atomic F adsorbed as a layer on the Al-terminated (100) face of RuAl, 9.8 F atoms/nm² by RPBE on rescaled rev-vdW-DF2 geometries (remark: the same calculation in rev-vdW-DF2 missed its lab check on pure metals) => mean adsorption energy per adsorbed F atom with respect to gaseous HF minus 0.5 H2, negative = exothermic -1.42 eV